Compound, Space group, Case, Theory, Result
layered alpha-lithium aluminium oxide, -, -, DD-r2SCANH, DD-r2SCANH minimum direct gap minus fundamental gap 0.09 eV
B2Ga2Li2O7, P2_1/m, -, hybrid DFT (HSE06), ΔE_f -2.23 eV/atom
O7Si2V2, C2/m, -, DFT (r2SCAN), V/N 10.8 Å^3/atom
Mn2FeF6 (manganese iron fluoride), Pnnm, -, r2SCAN+U, net spin moment 0.00 μ_B/atom
KTaS3 (potassium tantalum sulfide), Cmc2_1, -, hybrid DFT (HSE06), V/N 28.9 Å^3/atom
BaMg2As2 (barium magnesium arsenide), I4/mmm, -, r2SCAN+rVV10, calculated band gap E_g 0.89 eV
Cs2InAlH6 (cesium indium aluminum hydride), C2/m, "gap: HSE06, wavelength: 589, thickness: 500", r2SCAN with independent particles and HSE06's gap, IPA optical dielectric constant 3.97
CsRb3Se2, Pmc21, -, hybrid DFT (HSE06), calculated band gap E_g 2.82 eV